According to r2SCAN, InAl2GaBAs5 [Cm] (+3% (001) biaxial strain) has a lowest optical-branch frequency at the BZ center (negative for an imaginary mode) of 59.95 1/cm.
According to r2SCAN, Ca2TlIO6 [R3] has a lowest optical-branch frequency at the BZ center (negative for an imaginary mode) of 66.05 1/cm.
At the r2SCAN level, CsLi2BiBr6 [R-3] (-0.5% biaxial strain in the (10-10) plane) shows a lowest optical-branch frequency at the BZ center (negative for an imaginary mode) of 30.73 1/cm, a direction-averaged optical dielectric constant of 3.045 and an isotropically averaged refractive index n(λ → ∞) of 1.745.
At the r2SCAN level, Li2BaI4 [C2/m] shows a lowest optical-branch frequency at the BZ center (negative for an imaginary mode) of 21.96 1/cm.
According to r2SCAN, Ga2NP [R3m] (-1.5% (0001) biaxial strain) has a lowest optical-branch frequency at the BZ center (negative for an imaginary mode) of 70.25 1/cm.
At the LDA level, Cd3HgSeTe3 [R3m] shows a lowest optical-branch frequency at the BZ center (negative for an imaginary mode) of 20.44 1/cm.
At the MACE-MPA-0 (machine-learned potential) level, L10 FePt [P4/mmm] shows a lowest optical-branch frequency at the BZ center (negative for an imaginary mode) of 146.0 1/cm.
At the LDA level, Zr2S [P63/mmc] (+1.5% uniaxial strain along [0001], other dimensions held) shows a lowest optical-branch frequency at the BZ center (negative for an imaginary mode) of 75.51 1/cm.
According to HSE06, Ga2TaNbO8 [P2] has a lowest optical-branch frequency at the BZ center (negative for an imaginary mode) of 128.0 1/cm.
At the r2SCAN level, La4AlGa3 [Cm] shows a lowest optical-branch frequency at the BZ center (negative for an imaginary mode) of 67.71 1/cm.
At the PBEsol level, Ta2AlC MAX phase [P63/mmc] (+2.4% biaxial strain in the (10-10) plane, other dimensions held) shows a lowest optical-branch frequency at the BZ center (negative for an imaginary mode) of 57.59 1/cm.
At the SevenNet-0 (machine-learned potential) level, TaAuPtPd [I-4m2] shows a lowest optical-branch frequency at the BZ center (negative for an imaginary mode) of 72.31 1/cm.
At the r2SCAN+D3(BJ) level, HfSn2S6 [P-3m1] shows a lowest optical-branch frequency at the BZ center (negative for an imaginary mode) of 20.17 1/cm.
At the PET-OMAD-S (machine-learned potential) level, Ba2SrAs2 [P-3m1] (-1.5% (0001) biaxial strain) shows a lowest optical-branch frequency at the BZ center (negative for an imaginary mode) of 67.42 1/cm.
At the PET-MAD-S 1.6 (machine-learned potential) level, Li2Ga2Se3Te [C2] shows a lowest optical-branch frequency at the BZ center (negative for an imaginary mode) of 63.23 1/cm.
According to PET-MAD-S 1.6 (machine-learned potential), Hg2Zn2Se3Te [Cm] (+2.4% biaxial (001) strain at constant perpendicular cell length) has a lowest optical-branch frequency at the BZ center (negative for an imaginary mode) of 22.66 1/cm.